| Compound | Case | Functional | Remark | Longest Mo-Cl bond length in the adsorbate [Å] |
|---|---|---|---|---|
| Mo((CH3)3CN)2Cl2 adsorbed on Mo(110) precovered with 3.4 C2H5 per nm² | 1.75 nm² cell | rev-vdW-DF2 | it may split as it lands | 2.85 |